Computed values

We ran rev-vdW-DF2 on atomic Cl adsorbed on TiN(111), with a full layer of NH in the places of the next N (coverage of 1.08 nm⁻²) (remark: not checked against measurements; an idealized termination) and found that its E$_{ads}$ (negative for stable adsorption) is -2.90 eV and its E$_{ads}$ (vs. ½ Cl$_{2}$) is -1.49 eV. We ran r2SCAN on r2SCAN+rVV10 geometries on a surface Mg atom (bonded to 5 O, and to C of the adsorbate; 0.1 Å above the adsorbate-free surface's top heavy atom) beside intact adsorbed CF2 on bare MgO (100) substrate (surface coverage 0.71 nm⁻²) (remark: at best metastable, as a reacted form is lower) and found that its atoms-in-molecules (AIM) charge on Mg in the ground state is 1.66 e and its final-state Bader charge of Mg, including the core-hole charge is 2.23 e. When the removal of one surface atom as Ru(g) on N/Ru(0001) with 1.3 N atoms nm⁻² adsorbed on the originally clean surface (0.76 nm² surface cell) is calculated with RPBE//r2SCAN+rVV10 (remark: not checked against measurements; an upper bound), the removal energy at the easiest site found, with any ligands taken from the surface is 7.78 eV. When the gas-phase dissociative electron attachment e⁻ + Zr(NCO)(OMe)3 → Zr(OMe)3⁻ + NCO is calculated with B2GP-PLYP-D3(BJ)//ωB97X-D3(BJ) (remark: not checked against measurements), the thermodynamic energy threshold E$_{thr}$ at 0 K is 5.11 eV. We ran harmonic transition-state theory on optB88-vdW//rev-vdW-DF2 on the reaction cyclo[CCHCHCHCH]* → CHCHCHCHC* on Ru/Si-terminated CsCl-type RuSi(110) (remark: the same calculation in rev-vdW-DF2 missed its lab check on barriers; the surface itself rearranges) and found that its log₁₀ of the backward rate constant k$_{b}$ (s⁻¹) at 300 °C is 1.5. We ran GGA-PBEsol on the band of the antisymmetric Mo-F stretch of F bonded to Mo (mixed with the bend of OH bonded to two Al; the higher in wavenumber of 2 such; one mode per cell) at the reacting site after the step O-H* + MoF6 → O-MoF5* + HF on hydroxylated α-Al$_{2}$O$_{3}$(0001) surface with 15.3 bridging OH groups per nm² (cell area 1.4 nm²) (remark: the product may have lower forms) and found that its avg. bond length (stretching bonds) is 1.880 Å. We ran LAK on r2SCAN geometries on an H atom (neighbours Ga at 1.65 Å (which has 4 O), Zn at 1.70 Å (4 O); nearest O at 2.36 and 2.51 Å) at interstitial H (charge -1; as H on metal; nearest metals Ga at 1.7 Å, Zn at 1.7 Å, Zn at 2.8 Å, Ga at 3.1 Å and Zn at 3.2 Å) in InGaZnO$_{4}$ (amorphous) (remark: such values missed their lab check, which had only other elements; a learned potential made the glass; usually not the lowest form at this charge) and found that its ²H quadrupole coupling constant C_Q is 0.076 MHz and its η$_{Q}$ is 0.28. We ran PBE0-D3(BJ)/SMD//B3LYP-D4 with no outer waters on the aqueous conversion of [Zn(C6H5O3)(H2O)4]⁺ (octahedral, singlet, ligand bound by 1 carbonyl O and 1 phenolic O) to [Zn(C6H5O3)(H2O)3]⁺ (trigonal bipyramidal, singlet, ligand bound by 1 carbonyl O and 1 phenolic O) (balanced by liquid water; ligand, in any protonation state: maltolate) (remark: not checked against measurements) and found that its change in standard Gibbs free energy at 25 °C is -1.5 kJ mol⁻¹. When the aqueous complexation of [Cu(H$_{2}$O)$_{4}$]⁺ by C$_{2}$O$_{4}$²⁻ yielding [Cu(C$_{2}$O$_{4}$)(H$_{2}$O)]⁻ + 3 H$_{2}$O (ligand, in any protonation state: oxalate) is calculated with LC-ωPBE-D3(BJ)/SMD//B3LYP-D4 with no outer waters (remark: the same calculation in ωB97M-V/SMD missed its lab check; the method's mean absolute error on like measurements is 8.8 log units), the log10 of the association constant at 25 °C is 11.7. We ran LAK on r2SCAN geometries on an In atom (bonded to 6 O; 2.64 Å from the defect) at interstitial H (charge -1; as H on metal; nearest metals Zn at 1.7 Å, Zn at 1.7 Å, In at 2.6 Å, Zn at 2.8 Å and Zn at 3.0 Å) in indium zinc oxide (amorphous, 1 In per 3 Zn) (remark: such values missed their lab check, which had only other elements; a learned potential made the glass; usually not the lowest form at this charge; includes a lasting rearrangement of the glass; the sign means little, as η is near 1) and found that its ¹¹⁵In NQCC (C_Q) is -198 MHz. We ran r2SCAN+rVV10 on an orthorhombic (Pca2_1) Hf$_{0.5}$Zr$_{0.5}$O$_{2}$(001) ferroelectric capacitor with Mo(110) electrodes at zero bias (monodomain layer 8 cation planes thick, ordered cation sublattice, -2% strain along both in-plane axes, abrupt junctions, bcc Mo strained to be commensurate with the layer, P taken as the difference from cubic fluorite) (remark: not checked against measurements) and found that its lower principal epitaxial strain of the electrode on the film (tensile positive) is -1.3 % and its maximum in-plane principal strain applied to the electrode to match the film (positive for tension) is 0.5 %. When the band of the bend of SiH bonded to three Si (4 modes per cell) at the reacting site after the step H* + H* → H2(g) (with one atom from each of two neighbouring top atoms that aren't dimerised (SiH-H and SiH-H); each site atom also has an outer H) on H/Si(001)-(2×1) (cell area 2.4 nm²) is calculated with GGA-PBEsol (remark: the product may have lower forms), the intensity-weighted mean harmonic frequency is 591 cm^-1. We ran HSE06//r2SCAN+rVV10 on the removal of one surface atom as AlF3(g) on initially bare AlN(10-10), after adsorbing 3.2 HF per nm² (0.93 nm² cell) (remark: not checked against measurements; an upper bound) and found that its removal energy at the easiest site found, with any ligands taken from the surface is 7.05 eV. When Al$_{0.67}$Sc$_{0.33}$N (wurtzite), B content 8.33% of cation sites ((0001) thin film under +3% biaxial strain, one quasirandom Al$_{28}$Sc$_{16}$B$_{4}$N$_{48}$ supercell) is calculated with HSE06 on r2SCAN+rVV10 geometries (remark: this method missed its lab check), the computed E$_{g}$ (counting any defect levels) is 3.3 eV. We ran rev-vdW-DF2 on Co(acac)2 + O → Co(CH$_{3}$C(O)CHC(CH$_{2}$)O)(acac) + OH (all species adsorbed on Co(0001)) (acac: acetylacetonate) (remark: this method missed its lab check; the barrier may be too low, as DFT didn't follow the whole path) and found that its reaction barrier referenced to the separately adsorbed reactants is 0.80 eV. When the reaction Mo(N(CH3)2)4* → Mo(N(CH3)2)3* + N(CH3)2* on Si-terminated tetragonal MoSi2(112) precovered with 6.1 Cl per nm² (surface cell area 1.65 nm²) is calculated with harmonic transition-state theory on optB88-vdW//rev-vdW-DF2 (remark: the same calculation in rev-vdW-DF2 missed its lab check on clean surfaces' barriers; the surface itself rearranges; the layer rearranges into a higher form than its reference, and a lower one may exist; the search may have missed a lower arrangement of the layer; may include a further rebuilding of the surface; any barrier to entering the layer is left out; may be too fast, as any rise to the separated fragments isn't counted), the base-10 logarithm of the reaction probability per incident gas molecule at 300 °C, if not blocked by the layer is -11.8. When the gas-phase reaction Ru(iPrCp)2 → Ru(iPrCp) + iPrCp is calculated with a collision-limit estimate on PBE0-D3(BJ) (remark: not checked against measurements), the log10 k$_{∞}$ (s⁻¹), upper bound, 200 °C is -40.7, the log10 k$_{∞}$ (s⁻¹), upper bound, 300 °C is -29.5 and the log10 k$_{∞}$ (s⁻¹), upper bound, 400 °C is -21.7. We ran rev-vdW-DF2//r2SCAN+rVV10 on acetylacetone (enol) adsorbed on wurtzite-type CoO(0001) surface with a bridging OH coverage of 5.7 nm⁻² (model of the native oxide of Co) (1.40 nm² supercell) (remark: not checked against measurements; this method nearly closes the oxide's gap) and found that its ΔE$_{ads}$ for the molecularly adsorbed state (negative = stable) is -0.59 eV. We ran a mean-field microkinetic model on optB88-vdW//rev-vdW-DF2 (worse than guessing on published processes) on thermal ALD of TiSi2 on Si-terminated C54-TiSi2(111) from Ti(N(CH3)2)3Cp, then Si2H6 (doses: 10 Pa for 2 s then 100 Pa for 10 s, with 5 s purges) (remark: this model missed its lab check; the model has no sink for the precursor's carbon, so any that stays limits growth; saturation is unsure, as dense layers rebuild the surface; no growth of TiSi2, with solid SiC favoured; that may be false, as this functional puts deposition too far uphill) and found that its net growth per cycle (GPC) of Si at 100 °C is 0.00 atoms/nm², its net growth per cycle (GPC) of Ti at 100 °C is 0.00 atoms/nm², its net growth per cycle (GPC) of Si at 200 °C is 0.00 atoms/nm², its net growth per cycle (GPC) of Ti at 200 °C is 0.00 atoms/nm², its net growth per cycle (GPC) of Si at 300 °C is 0.00 atoms/nm² and its net growth per cycle (GPC) of Ti at 300 °C is 0.00 atoms/nm². When gaseous Al(OMe)3 (name: trimethoxoaluminium) is calculated with PBE0-D3(BJ)//ωB97X-D3(BJ) (remark: not checked against measurements; the ion is at best metastable), the adiabatic electron affinity (AEA) is 0.22 eV and the vertical photodetachment energy of the anion is 1.29 eV. We ran ωB97M-V/SMD//B3LYP-D4 with 12 explicit outer waters and a learned potential's vibrations on the aqueous conversion of [TiOCl3(OH)]²⁻ (square pyramidal, singlet) to [TiOCl3(OH)(H2O)]²⁻ (octahedral, singlet) (balanced by liquid water) (remark: not checked against measurements; unsure by about 10 kJ/mol) and found that its change in standard Gibbs free energy at 25 °C is 4.0 kJ mol⁻¹. We ran rev-vdW-DF2 on an ordered monolayer of the phosphonic acid C18H39O3P (R-PO(OH)2 → RPO3H* + H*, R = octadecyl, H* on a surface anion) on bare wurtzite ZnO(10-10) (remark: not checked against measurements; a small difference, which magnifies errors; at one density or more, a proton has passed between the heads, so the equation gives their average form) and found that its incremental reaction energy per added molecule (2.98 → 3.98 nm⁻², negative if exothermic) is -3.7 eV. We ran transition-state theory on ωB97M-V//r2SCAN+rVV10 on the reaction O-H* + HfCl4 → O-HfCl3* + HCl (first ligand exchange) on hydroxylated β-Ga2O3(010), with 5.8 terminal OH and 5.8 bridging OH per nm² (1.37 nm² cell) (remark: r2SCAN+rVV10 missed its lab check on barriers; a higher saddle may lie on the way; the products lie above the transition state) and found that its lg(k/s⁻¹), adsorbed state → TS, at 100 °C is -7.5, its lg(k/s⁻¹), adsorbed state → TS, at 200 °C is -3.1, its lg(k/s⁻¹), adsorbed state → TS, at 300 °C is -0.2 and its lg(k/s⁻¹), adsorbed state → TS, at 400 °C is 1.8. We ran RPBE//r2SCAN+rVV10 on the reaction N-SiH2(NEt2)* + NH2 → N-SiH(NEt2)* + NH3 (hydrogen abstraction by a radical; following N-H* + SiH2(NEt2)2 → N-SiH2(NEt2)* + HNEt2; the grafted Si is bonded to one NH of the surface) on β-Si$_{3}$N$_{4}$(0001) functionalized with 6.0 NH$_{2}$ and 6.0 NH per square nanometer (1.50 nm² supercell) (remark: not checked against measurements; no other adsorption site was searched) and found that its initial-state adsorption energy ΔE$_{ads}$ (negative if energetically favourable) is -0.07 eV. When an O atom (bonded to 1 In, 2 Ga and 1 Zn; 3.95 Å from the defect) at interstitial H (charge +1; as a hydroxyl; nearest metals In at 2.5 Å, In at 2.7 Å, Ga at 3.0 Å, In at 3.2 Å and In at 3.3 Å) in amorphous phase of In-Ga-Zn-O with 1:4:1 cation stoichiometry is calculated with LAK on r2SCAN geometries (remark: such values missed their lab check; a learned potential made the glass), the C_Q(¹⁷O) is 2.16 MHz. When Pt5TlSi (space group P4/mmm) (r2SCAN structure) is calculated with GGA-PBEsol, the ρ₀λ product along a (constant mean free path approximation) is 12.9 ×10⁻¹⁶ Ω m², the ρλ along the c axis at constant λ is 16.8 ×10⁻¹⁶ Ω m² and the ρλ (constant λ, from direction-averaged σ) is 14.0 ×10⁻¹⁶ Ω m². When N on O's site with added F near the interface of amorphous SiO$_{2}$ on amorphous InGaZnO$_{4}$ (model 2) (at a depth of 3.5 Å in amorphous InGaZnO$_{4}$ from interface 1) is calculated with HSE06 (remark: one site in one model; this method missed its lab check), the isotropic 14N hyperfine parameter at the most spin-polarized atom in charge state +1 is 29.8 MHz. When Zr(NMe2)4 adsorbed on bare RuAl(110) (molecular adsorption, coverage 1.00 nm⁻²) is calculated with r2SCAN+rVV10, the total Bader charge summed over the adsorbate atoms, net of nuclear charge is -0.02 e and the Φ(with adsorbate) − Φ(without adsorbate) is -1.34 eV. When the transition state of the gas-phase ligand exchange Ru(C2H5)Cp(CO)2 + Al(CH3)3 → Ru(CH3)Cp(CO)2 + Al(C2H5)(CH3)2 (spin multiplicity 1, reaction step 1/2) is calculated with ωB97X-D3(BJ), the d(Al–C) for the bond formed by the reaction is 2.37 Å and the Mayer bond order (MBO) of the Al–C bond created during the reaction is 0.27. We ran transition-state theory on HSE06-D3(BJ)//r2SCAN+rVV10 on the reaction O-H* + HfCp2Me2 → O-Hf(C5H5)Me2* + CpH (HfCp2Me2 = bis(cyclopentadienyl)dimethylhafnium) on amorphous SiO$_{2}$ with 4.1 OH per 100 Å² of surface (1.45 nm² surface unit cell, gas-phase pressure of 10 Pa) (remark: r2SCAN+rVV10 missed its lab check on sticking probabilities; one patch of a glass that a learned potential made; the saddle may be that of another motion; the slab has a lower form; with estimated vibrations) and found that its log10(r$_{net}$ / s⁻¹) per site at 150 °C, competing reactions neglected is -6.9, its log10(r$_{net}$ / s⁻¹) per site at 250 °C, competing reactions neglected is -5.3, its log10(r$_{net}$ / s⁻¹) per site at 350 °C, competing reactions neglected is -4.7 and its log10(r$_{net}$ / s⁻¹) per site at 450 °C, competing reactions neglected is -4.3. When the reaction CH2NH* → CHNH* + H* on Mo(110) is calculated with rev-vdW-DF2 (remark: this method missed its lab check), the activation energy from the adsorbed reactant is 0.38 eV and the transition-state level on the energy profile, with the gas-phase reactant as zero is -2.29 eV. When a coherent epitaxial Fe film on Pt(100) is calculated with rev-vdW-DF2 (remark: the same calculation in r2SCAN+rVV10 missed its lab check on wetting), the formation energy per atom of monolayer 1 relative to the unstrained bulk metal (negative = wetting) is 0.05 eV, the formation energy per atom of monolayer 2 relative to the unstrained bulk metal is 0.08 eV, the formation energy per atom of monolayer 3 relative to the unstrained bulk metal is -0.04 eV, the difference in surface energy between the 1 ML-covered and clean substrate, film atoms referenced to the bulk metal is 0.11 J m⁻², the E$_{b}$(1 ML) = (E$_{slab}$ + N E$_{atom}$ − E$_{ML}$/slab)/N is 4.98 eV and the energy per film atom to move the first monolayer from on top of the substrate to just below its top layer is -0.84 eV.